| Crystal | System | Method | Maximum force opposing ejection of the F atom [eV/Å] | Upward displacement of the F atom at maximum force [angstrom] | Zenith angle of the direction of travel as the ejected F clears the surface [degrees] | in-plane kinetic energy of F on leaving the surface [eV] | Total kinetic energy of the slab atoms at the moment the F comes clear [eV] | Maximum slab-atom displacement d_max as the F clears the surface [angstrom] |
|---|---|---|---|---|---|---|---|---|
| F-modified W(110) (21.2 F nm⁻² added to the bare surface) | recoil ejection of F from the surface, T = 0 K, cell area A = 0.85 nm², E_recoil = 6.779 eV, outward and ⊥ surface, outermost F bound to 1 surface W, single trajectory | r²SCAN molecular dynamics | 4.84 | 0.44 | 8 | 0.01 | 0.57 | 0.45 |
| F-modified Al(100) (6.3 F nm⁻² added to the bare surface) | recoil ejection of F from the surface, T = 0 K, cell area A = 1.27 nm², E_recoil = 8.199 eV, outward and ⊥ surface, outermost F bound to 1 surface Al, single trajectory | r²SCAN molecular dynamics | 4.59 | 0.53 | 0 | 0.00 | 0.57 | 0.44 |